Simulation summary

## Ag₆BiAsO₈ [R3]
optB88-vdW results
remark: doubtful: it relaxed to a cell whose proportions differ from the given one's by over 8%
ΔE_f: -0.57 eV/atom

## GaAl₃N₂P₂ [Cm]
PET-OMAD-S (machine-learned potential) results
ΔE_f: -0.62 eV/atom

## Ca₃YZr₂N₆ [C2/m]
PET-MAD-S 1.6 (machine-learned potential) results
ΔE_f: -1.66 eV/atom

## Ta₆RhNi [Pm-3]
GGA-PBEsol results
ΔE_f: -0.21 eV/atom

## Ru3PtAl4 [R-3m]
HSE results
remark: doubtful: it includes the strain energy of another functional's geometry
ΔE_f: -1.06 eV/atom

## Cr₁₂FeRu₂ [I4/m]
TM results
remark: doubtful: it includes the strain energy of another functional's geometry
ΔE_f: 0.11 eV/atom

## Ca2PbSnO6 [P21/c]
AM05 results
remark: doubtful: it includes the strain energy of another functional's geometry
ΔE_f: -1.97 eV/atom

## BaAs₂P [C2/m]
SCAN results
remark: doubtful: it includes the strain energy of another functional's geometry
ΔE_f: -0.77 eV/atom

## KGeF₃ [P2₁/m]
SevenNet-l3i5+D3(BJ) (machine-learned potential) results
ΔE_f: -2.55 eV/atom

## ZnSc₂SnN₄ [Pm]
WC results
remark: doubtful: it includes the strain energy of another functional's geometry
ΔE_f: -0.87 eV/atom

## Y₆In₅Ga [Cmmm]
DFT-LDA results
remark: doubtful: it includes the strain energy of another functional's geometry
ΔE_f: -0.58 eV/atom

## TaNi [P4/nmm]
GGA-PBEsol results
ΔE_f: -0.26 eV/atom

## Ba₂IrCuO₆ [I4/m]
DFT-LDA results
remark: doubtful: it includes the strain energy of another functional's geometry
ΔE_f: -2.03 eV/atom

## Ag5Cu2Au [Pmm2]
HSE results
remark: doubtful: it includes the strain energy of another functional's geometry
ΔE_f: 0.01 eV/atom

## Pd5Te [Cmmm]
GGA-PBEsol results
ΔE_f: -0.19 eV/atom

## NaLi₃H₄Se₄ [P2]
GGA-PBEsol results
ΔE_f: -0.62 eV/atom

## Sc₃WHf₃N₈ [R-3m]
GGA-PBEsol results
ΔE_f: -1.76 eV/atom

## BaMgGa₃ [I-4m2]
PET-OMAD-S (machine-learned potential) results
ΔE_f: -0.40 eV/atom

## CoPSe [Pbca]
GGA-PBEsol results
ΔE_f: -0.58 eV/atom

## BaAgSi [Immm]
r²SCAN results
ΔE_f: -0.37 eV/atom

## Ta₃Mo₃CN₅ [P2]
r²SCAN results
ΔE_f: -0.84 eV/atom

## FeCo₃Ni₁₂ [P4/mmm]
r²SCAN results
ΔE_f: -0.03 eV/atom

## CoAlCl₆ [C2]
SevenNet-l3i5 (machine-learned potential) results
remark: doubtful: it includes the strain energy of another functional's geometry
ΔE_f: -0.99 eV/atom

## RbK2P [Fm-3m]
DFT-LDA results
remark: doubtful: it includes the strain energy of another functional's geometry
ΔE_f: -0.25 eV/atom